DFT results

Cu4TeSeS2 (#1) by HSE12s (remark: doubtful: it includes the strain energy of another functional's geometry) -> energy of mixing from Cu2TeS and Cu2SeS in the Cmc21 structure 3.513 meV/atom
K2RuBr6 (#12), (1 1 0) facet, thickness t = 11.7 Å by r²SCAN -> ionization energy 5.86 eV